Computed values

CeNdO$_{2}$Cl$_{2}$ (P4mm) / r2SCAN+U / site-projected moment m(Ce), neglecting Nd-4f moments 0.94 μB